Computed values

| Crystal | Space group | System | Functional | Remark | Computed bandgap [eV] | experimental value |
|---|---|---|---|---|---|---|
| cubic GeTe (100) | - | film thickness 6.0 Å | PBEsol+SOC | doubtful: the cells may differ in a second way, such as a distortion that only some of them made, so their differences needn't come from the stated change | 0.5 | bulk GeTe (R3m): optical gap 0.8 eV (crystalline, approximate absorption edge, probably Burstein-shifted above the true gap) |
| SnSi2CGe2 | #8 | - | r2SCAN | - | 0.0 | - |
| TiO2 | #180 | - | HSE06 | - | 5.1 | TiO2 (phase not stated): band gap 3.0 eV (298 K) |
| Cs2Te | #62 | - | PBE0@PBE | - | 3.4 | band gap 3.3 eV |
| Mg3Al2S6 | Pnnm | - | PBE+D3(BJ) | - | 3.4 | - |
| Al2PAs (11-20) | #160 | film thickness 9.9 Å | r2SCAN+D4 | - | 1.2 | - |
| AlIn2P3 (010) | #44 | film thickness 6.1 Å | PBEsol | - | 0.6 | - |
| TaYBr7Cl | #1 | - | r2SCAN+rVV10 | - | 1.7 | - |